Computed values

1. H-covered Si(001)-2×1, reaction SiH3CH3(g) + H* → SiH2CH3* + H2(g) (exchange with a surface group; the two bonds swap partners) at a surface Ge atom next to Ge, 2.36 nm² cell: r2SCAN+rVV10 TS bond length of the new Si-Ge bond 3.72 Å, H-H distance at the transition state (a bond that the reaction forms) 0.80 Å, saddle-point distance R(Si···H) of the bond broken in the reaction 2.07 Å, saddle-point distance R(Ge···H) of the bond broken in the reaction 2.40 Å, lower bound on the imaginary barrier frequency ω‡ 306 1/cm